{"compound": "TlFe2Br8", "space_group": "C2/m", "method": "r2SCAN+U+rVV10", "Pugh's ratio B/G": 2.49, "longitudinal sound velocity [km/s]": 1.93, "transverse wave speed c_T [km/s]": 0.98, "Debye-averaged speed of sound [km/s]": 1.10, "T_Debye [K]": 103, "minimum lattice thermal conductivity κ_min [W/m·K]": 0.21}